According to r2SCAN+U, tetragonal europium thorium vanadium oxide (EuThV2O8) (I-4m2, No. 119) has a bandwidth of the spin-wave dispersion of 0.75 meV.
According to r2SCAN with spin–orbit coupling, hexagonal magnesium nickel boride (MgNi3B2) (P6_422, No. 181) (remark: The undoped crystal's own electrons and holes change the coefficient by 10 μV/K or more up to 10²¹ per cm³ at 300 K, up to 10²¹ at 600 K and up to 10²¹ at 900 K, and the second set's often at heavier doping and lower temperature too. Those values hang on the overlap, and on giving electrons and holes the same relaxation time. r2SCAN can close a real gap) has an intrinsic a-axis thermopower at 900 K of 8 uV/K.
At the HSE06 hybrid DFT level, MgSiAs2(001) [I-42d] deposited on InGaP2(001) [P-4m2] [zincblende (100)], lattice match 3 (remark: not checked against measurements) shows a valence-band offset (MgSiAs2 minus InGaP2) of 0.11 eV and a conduction-band offset (MgSiAs2 minus InGaP2) of 0.06 eV.
According to r2SCAN with spin–orbit coupling, monoclinic manganese zinc nitride (Mn2ZnN) (C2/m, No. 12) has a Mn orbital moment for magnetization along [103] of 0.002 μ_B and a Mn orbital moment for magnetization along the b axis of 0.002 μ_B.